| crystal | symmetry | system | measured | theory | remark | result |
|---|---|---|---|---|---|---|
| CdMg₂CaO₄ | Cmmm | +3% biaxial (001) strain at constant perpendicular cell length | - | PBEsol | - | average high-frequency dielectric constant 4.205; directionally averaged long-wavelength refractive index 2.051 |
| CdMg₂TeSe₂ | P2₁ | - | - | PBEsol | - | average high-frequency dielectric constant 5.822; directionally averaged long-wavelength refractive index 2.413 |
| MgTe (magnesium telluride) | Cm | - | - | r2SCAN | - | average high-frequency dielectric constant 4.951; directionally averaged long-wavelength refractive index 2.225 |
| Pb₃BaS₄ | Cmmm | - | - | r2SCAN | doubtful | average high-frequency dielectric constant 9.862; directionally averaged long-wavelength refractive index 3.140 |
| AgBa₄NaC₂O₁₀ | I-42m | at 12 gigapascals | - | r2SCAN | - | average high-frequency dielectric constant 3.675; directionally averaged long-wavelength refractive index 1.917; signed birefringence (n_ε − n_ω) -0.057 |
| SnTiSr₄O₈ | C2/m | - | - | r2SCAN | - | average high-frequency dielectric constant 4.005; directionally averaged long-wavelength refractive index 2.001 |
| CsGeSe₃ | P-1 | lattice parameters set to CsSnSe₃ values | - | PBEsol | doubtful | average high-frequency dielectric constant 6.685; directionally averaged long-wavelength refractive index 2.586 |
| KRb3Pd2H4 | Amm2 | - | - | EV93 | - | average high-frequency dielectric constant 4.548; directionally averaged long-wavelength refractive index 2.132 |
| PdNa₂ClBr₃ | Amm2 | - | - | PBEsol | doubtful | average high-frequency dielectric constant 3.582; directionally averaged long-wavelength refractive index 1.893 |
| CsRb2KS2 | P-4m2 | - | - | BLYP | - | average high-frequency dielectric constant 3.180; directionally averaged long-wavelength refractive index 1.783; signed birefringence (n_ε − n_ω) 0.001 |
| SrS₃ (strontium trisulfide) | P-42₁m | - | - | PBEsol | - | average high-frequency dielectric constant 7.124; directionally averaged long-wavelength refractive index 2.669 |
| Na₄K₂Rb₂SeS₃ | I4mm | - | - | PBEsol | - | average high-frequency dielectric constant 3.725; directionally averaged long-wavelength refractive index 1.930; signed birefringence (n_ε − n_ω) 0.001 |
| BaSrLa4Zn2O10 | I422 | - | - | r2SCAN+D3(BJ)-ATM | - | average high-frequency dielectric constant 4.405; directionally averaged long-wavelength refractive index 2.099; signed birefringence (n_ε − n_ω) -0.038 |
| Na₂KH₃F₆ | C2/m | - | - | PBEsol | - | average high-frequency dielectric constant 1.742; directionally averaged long-wavelength refractive index 1.320 |
| KHBr₂ | C2/c | - | - | r2SCAN+D3(BJ)-ATM | - | average high-frequency dielectric constant 2.572; directionally averaged long-wavelength refractive index 1.604 |
| Ag3AlGa2S6 | P31m | - | - | PBEsol | doubtful | average high-frequency dielectric constant 9.894; directionally averaged long-wavelength refractive index 3.146 |
| Au₂RbCsF₈ | Imm2 | - | - | r2SCAN+D3(BJ)-ATM | - | average high-frequency dielectric constant 2.513; directionally averaged long-wavelength refractive index 1.585 |
| KInW2O8 | P-3m1 | - | - | r2SCAN | - | average high-frequency dielectric constant 2.820; directionally averaged long-wavelength refractive index 1.679; signed birefringence (n_ε − n_ω) -0.035 |
| MgCdZn4Se4STe | P1 | - | - | r2SCAN | - | average high-frequency dielectric constant 6.007; directionally averaged long-wavelength refractive index 2.451 |
| ScMgNS | P4/mmm | - | - | PBEsol | doubtful: two programs disagree under PBEsol | average high-frequency dielectric constant 9.918; directionally averaged long-wavelength refractive index 3.149 |
| Ba₄SiGeS₄Se₄ | Pm | - | - | PBEsol | - | average high-frequency dielectric constant 5.641; directionally averaged long-wavelength refractive index 2.375 |
| Sr₅Se₄Te | I4/m | - | - | r2SCAN | - | average high-frequency dielectric constant 4.832; directionally averaged long-wavelength refractive index 2.198; signed birefringence (n_ε − n_ω) 0.000 |
| Ca6SeS5 | C2/m | - | - | PBEsol | - | average high-frequency dielectric constant 5.317; directionally averaged long-wavelength refractive index 2.306 |
| BaZnO2 | P3121 | - | - | EV93 | - | average high-frequency dielectric constant 3.970; directionally averaged long-wavelength refractive index 1.993; signed birefringence (n_ε − n_ω) 0.009 |
| AuKRbAs | P2₁/m | -2.25% biaxial (010) strain at constant perpendicular cell length | - | SG4 | doubtful | average high-frequency dielectric constant 7.215; directionally averaged long-wavelength refractive index 2.686 |
| Al₂GaP₂Sb | Imm2 | - | - | PBEsol | doubtful | average high-frequency dielectric constant 11.12; isotropic average of the lattice thermal conductivity tensor at room temperature 21.72 W/mK; average κ_L at room temperature (isotopically pure) 22.10 W/mK; directionally averaged long-wavelength refractive index 3.336 |
| TaLa₂NaS₅O | P1 | - | - | r2SCAN | - | average high-frequency dielectric constant 6.614; directionally averaged long-wavelength refractive index 2.572 |
| InNa₂SbI₆ | R3 | - | - | PBEsol | doubtful | average high-frequency dielectric constant 6.716; directionally averaged long-wavelength refractive index 2.592 |
| BeHF | I2₁2₁2₁ | - | - | PBEsol | - | average high-frequency dielectric constant 2.162; directionally averaged long-wavelength refractive index 1.470 |
| AuC2N3 | Cmcm | - | - | SOGGA | - | average high-frequency dielectric constant 4.535; directionally averaged long-wavelength refractive index 2.130 |
| InTlMgCl₄ | Cm | - | - | r2SCAN | - | average high-frequency dielectric constant 3.846; directionally averaged long-wavelength refractive index 1.961 |
| geikielite (MgTiO3) | R-3 | -3.6% uniaxial strain along [1-100], other dimensions held | unstrained MgTiO3 (geikielite (hexagonal), R-3): refractive index 2.19 (mean index) | N12 | - | average high-frequency dielectric constant 4.670; directionally averaged long-wavelength refractive index 2.161 |